amorphous In-Ga mixed oxide with a molar In-to-Ga ratio of 2:1, O atom (bonded to 1 In and 2 Ga; 3.96 Å from the defect) at interstitial H (charge +1; as a hydroxyl; nearest metals Ga at 2.4 Å, In at 2.6 Å, Ga at 2.7 Å, In at 2.7 Å and Ga at 2.8 Å)
functional: HSE06 on r²SCAN geometries
remark: such values missed their lab check; a learned potential made the glass
quadrupole coupling C_Q of ¹⁷O: 6.08 MHz

amorphous In-Ga-Zn-O (In:Ga:Zn = 5:1:6), O atom (bonded to 1 In and 2 Ga; 3.16 Å from the defect) at an O vacancy (charge +2; the missing O was bonded to 2 In and 2 Zn; nearest metals Zn at 2.2 Å, In at 2.2 Å, Zn at 2.6 Å, In at 2.6 Å and Ga at 3.3 Å)
functional: LAK on r²SCAN geometries
remark: such values missed their lab check; a learned potential made the glass
quadrupole coupling C_Q of ¹⁷O: 5.54 MHz

amorphous In-Ga-Zn-O (In:Ga:Zn = 3:2:1), O atom (bonded to 2 In and 1 Ga at 1.84 to 2.11 Å), defect-free quenched configuration #5
functional: HSE06 on r²SCAN geometries
remark: such values missed their lab check; a learned potential made the glass
quadrupole coupling C_Q of ¹⁷O: 5.40 MHz

amorphous In-Ga-Zn-O (In:Ga:Zn = 2:1:3), O atom (bonded to 1 In and 4 Zn; 3.39 Å from the defect) at interstitial H (charge -1; as a hydroxyl; nearest metals Zn at 2.3 Å, Zn at 2.3 Å, Zn at 2.5 Å, Zn at 2.6 Å and Zn at 2.8 Å)
functional: LAK on r²SCAN geometries
remark: such values missed their lab check; a learned potential made the glass; metals trap two of the electrons, and in HSE06 such forms are almost never as stable as charge +1; includes a lasting rearrangement of the glass
quadrupole coupling C_Q of ¹⁷O: 3.28 MHz